Simulation summary

HSE06 hybrid DFT gives ordered Ga0.5Al0.5Sb (R3m) a κph at room temperature along the most thermally conductive direction, from the BTE at the HSE06 level of 44.15 W/m·K.

HSE06 hybrid DFT predicts that hexagonal perovskite Ba5Ta4O15 has a κph at room temperature along the most thermally conductive direction, from the BTE at the HSE06 level of 3.08 W/m·K.

HSE06 hybrid DFT gives CaV2(PO4)2F2 (C2) (temperature: 300) (remark: without scattering by spins) a κph at room temperature along the most thermally conductive direction, from the BTE at the HSE06 level of 1.60 W/m·K, an isotopically pure mean κL at room temperature (HSE06, BTE) of 1.50 W/m·K, a κ_lat (a axis, 300 K, HSE06 BTE) of 1.49 W/m·K, a BTE-calculated LTC along the b axis at room temperature using HSE06 of 1.52 W/m·K and a HSE06 lattice thermal conductivity κ_lat in the c direction at room temperature from the phonon Boltzmann equation of 1.39 W/m·K.

HSE06 hybrid DFT predicts that Zn2SiO5 (Imm2) (temperature: 300) has a κph at room temperature along the most thermally conductive direction, from the BTE at the HSE06 level of 10.00 W/m·K, an isotopically pure mean κL at room temperature (HSE06, BTE) of 9.50 W/m·K, a relative weight of the four-phonon channel in the scattering of phonons that carry heat, from HSE06-based Boltzmann transport at room temperature of 12.8 %, a κ-weighted median phonon MFP (HSE06, BTE, 300 K) of 110.1 nm, a κ_lat (a axis, 300 K, HSE06 BTE) of 9.69 W/m·K and a BTE-calculated LTC along the b axis at room temperature using HSE06 of 8.42 W/m·K.

HSE06 hybrid DFT predicts that Zn2SnGeN4 (Pmn21) has a κph at room temperature along the most thermally conductive direction, from the BTE at the HSE06 level of 49.95 W/m·K.

HSE06 hybrid DFT gives KZnAs (P6_3/mmc) a κph at room temperature along the most thermally conductive direction, from the BTE at the HSE06 level of 4.42 W/m·K.

HSE06 hybrid DFT predicts that ordered GaSb0.5P0.5 (I-42d) has a κph at room temperature along the most thermally conductive direction, from the BTE at the HSE06 level of 28.71 W/m·K.

HSE06 hybrid DFT gives WO3 (P21/c) (temperature: 300) a κph at room temperature along the most thermally conductive direction, from the BTE at the HSE06 level of 10.23 W/m·K, an isotopically pure mean κL at room temperature (HSE06, BTE) of 7.88 W/m·K, a relative weight of the four-phonon channel in the scattering of phonons that carry heat, from HSE06-based Boltzmann transport at room temperature of 8.7 %, a κ-weighted median phonon MFP (HSE06, BTE, 300 K) of 8.8 nm, a κ_lat (a axis, 300 K, HSE06 BTE) of 10.23 W/m·K and a BTE-calculated LTC along the b axis at room temperature using HSE06 of 8.22 W/m·K.